First-principles data

r²SCAN run on orthorhombic BaReO₄ (space group Cmcm, no. 63) finished: bulk modulus K = 97 GPa